First-principles data

- indium selenide (InSe) in I4/mmm: self-consistent phonons (a learned potential corrected by r2SCAN+rVV10, on DFT's structure as the potential relaxed it when warm) σ^A (600 K, SCPH, r2SCAN-corrected MLIP, no zero-point motion) 0.45, lowest static phonon frequency among unit-cell-doubling modes at 600 K from SCPH using an r²SCAN-corrected interatomic potential -26 1/cm, static SCPH frequency of the lowest zone-center optical mode at 600 K using an r2SCAN-corrected MLIP -19 1/cm, lowest static phonon frequency in the supercell at 600 K (SCPH, r2SCAN-corrected potential) -26 1/cm, equilibrium volume at 600 K (SCPH, r2SCAN-corrected MLIP) 25.45 A^3/atom, anharmonicity measure σ at 600 K from SCPH with an r2SCAN+rVV10-corrected potential 0.464